| compound | symmetry | system | method | remark | result |
|---|---|---|---|---|---|
| niobium monoarsenide | I4$_{1}$md | freestanding 0.59 nm thick membrane with (001) surface orientation, made, 4 atomic planes, different top and bottom terminations (top: Nb), ordered array of 8.3 N adatoms per nm² on the upper surface | PBEsol + non-self-consistent spin-orbit coupling on rescaled r²SCAN geometries | - | density of states at the Fermi energy per conductor atom 1.15 states/(eV atom) |
| rhodium monosilicide | Pnma | freestanding 0.64 nm thick membrane with (001) surface orientation, made, atomic layers: 8, termination: Si on Rh (both surfaces), as-cut outer layer spacing: 0.93 Å | r2SCAN | - | DOS at E$_{F}$ 0.504 states/(eV atom) |
| titanium mononitride | Fm$\bar{3}$m | randomly distributed Cl_N substitutional defects, concentration 6% on the nitrogen sublattice, 2.9 per 100 sites overall | PBEsol | - | DOS at E$_{F}$ 0.43 states/(eV atom) |
| iridium | Fm$\bar{3}$m | randomly distributed Si_Ir substitutional defects, c = 5.8/100 per lattice site | PBEsol | - | DOS at E$_{F}$ 0.87 states/(eV atom) |
| scandium trialuminide | Pm$\bar{3}$m | freestanding 0.61 nm thick membrane with (100) surface orientation, made, 3 atomic layers, Al-terminated on both sides, ordered F adlayer of 6 atoms/nm² on the top surface | r2SCAN | - | density of states at the Fermi energy per conductor atom 0.452 states/(eV atom) |
| Al | Fm-3m | free-standing 1.27 nm diameter [100] nanowire, 32 atoms per repeat | r2SCAN | - | DOS at E$_{F}$ 0.594 states/(eV atom) |
| metallic rhodium | Fm$\bar{3}$m | freestanding 1.76 nm thick membrane with (111) surface orientation, made, 8 monolayers | PBEsol + non-self-consistent spin-orbit coupling on rescaled r²SCAN geometries | the relaxation wasn't fully converged; functionals differ widely on its moments | DOS at E$_{F}$ 1.28 states/(eV atom) |
| ZrN | Fm-3m | randomly placed O atoms on N sites, 5.8 per 100 lattice sites, or 12% of the N sites | r²SCAN on PBEsol geometries | - | DOS at E$_{F}$ 0.31 states/(eV atom) |
| nickel disilicide | Fm$\bar{3}$m | unsupported nanowire of diameter 0.86 nm with its axis along [100], made, 24 atoms/cell, cell formula Ni$_{8}$Si$_{16}$ | RPBE on rescaled r²SCAN geometries | run without spin, though it may be magnetic | DOS at E$_{F}$ 0.594 states/(eV atom) |
| moly disilicide | I4/mmm | freestanding 0.68 nm thick membrane with (110) surface orientation, made, 3 atomic layers thick, top surface covered by an ordered oxygen overlayer at 5.6 atoms nm⁻² | r2SCAN | - | density of states at the Fermi energy per conductor atom 0.368 states/(eV atom) |
| NbP | I41md | free-standing 1.21 nm diameter [100] nanowire, 24 atoms per repeat, as Nb12P12 | PBEsol on rescaled r²SCAN geometries | - | DOS at E$_{F}$ 0.521 states/(eV atom) |
| Ru2Al3 | I4/mmm | antisite disorder, long-range order parameter 0.50, where 1 is ordered and 0 random | LDA on PBEsol geometries | run without spin, though such a defect may be magnetic; a cell changed shape, which a film might not allow | DOS at E$_{F}$ 0.50 states/(eV atom); ΔE per atom with respect to the ideal crystal 0.272 eV per atom |
| Mo2N | I41/amd | free-standing 0.43 nm thick (100) film, 2 atomic layers | r2SCAN | - | DOS at E$_{F}$ 0.966 states/(eV atom) |
| copper | Fm$\bar{3}$m | freestanding 1.07 nm thick membrane with (100) surface orientation, made, 6 atomic layers thick, top surface covered by an ordered fluorine overlayer at 7.8 atoms nm⁻² | RPBE on rescaled r²SCAN geometries | - | density of states at the Fermi energy per conductor atom 0.255 states/(eV atom) |
| IrAl | Pm-3m | free-standing 1.06 nm thick (110) film, 5 atomic layers, with 7.9 F atoms/nm² adsorbed in an ordered layer on the top face | PBEsol on rescaled r²SCAN geometries | - | density of states at the Fermi energy per conductor atom 0.292 states/(eV atom) |
| tantalum metal | Im$\bar{3}$m | freestanding 0.7 nm thick membrane with (110) surface orientation, made, 3 monolayers | PBEsol + non-self-consistent spin-orbit coupling on rescaled r²SCAN geometries | - | DOS at E$_{F}$ 1.27 states/(eV atom) |
| Mo | Im-3m | randomly placed Si atoms on Mo sites, 12.0 per 100 lattice sites | r²SCAN on PBEsol geometries | - | DOS at E$_{F}$ 0.53 states/(eV atom) |
| PtAl intermetallic | P2$_{1}$3 | unsupported nanowire of diameter 0.46 nm with its axis along [110], made, 8 atoms/cell, cell formula Al$_{4}$Pt$_{4}$ | r2SCAN | partly reconstructed from the ideal cut | broadened density of states at the Fermi level (E$_{F}$ in the band gap) 0.0042 states/(eV atom) |
| tantalum heminitride | P$\bar{3}$m1 | randomly distributed Cl_N substitutional defects, concentration 18% on the nitrogen sublattice, 6.1 per 100 sites overall | PBEsol | many defects may have changed form on relaxing; not fully relaxed | DOS at E$_{F}$ 0.47 states/(eV atom) |
| TiAl | P4/mmm | randomly placed Ti atoms on Al sites, 2.9 per 100 lattice sites, or 6% of the Al sites | PBEsol | - | DOS at E$_{F}$ 0.94 states/(eV atom) |
| cobalt metal | Fm$\bar{3}$m | freestanding 0.8 nm thick membrane with (111) surface orientation, made, 4 monolayers | PBEsol | a lower magnetic state may have been missed | DOS at E$_{F}$ 0.678 states/(eV atom) |
| elemental silver | Fm$\bar{3}$m | freestanding 1.42 nm thick membrane with (111) surface orientation, made, 6 monolayers | r2SCAN | - | DOS at E$_{F}$ 0.270 states/(eV atom) |
| Al$_{3}$Ni intermetallic | Pnma | randomly distributed Al_Ni substitutional defects, concentration 25% on the nickel sublattice, 6.2 per 100 sites overall | LDA on PBEsol geometries | many defects may have changed form on relaxing; a cell changed shape, which a film might not allow | DOS at E$_{F}$ 0.30 states/(eV atom) |
| rhodium aluminide | Pm$\bar{3}$m | freestanding 0.63 nm thick membrane with (110) surface orientation, made, 3 atomic layers thick, top surface covered by an ordered fluorine overlayer at 8 atoms nm⁻² | r2SCAN | - | density of states at the Fermi energy per conductor atom 0.292 states/(eV atom) |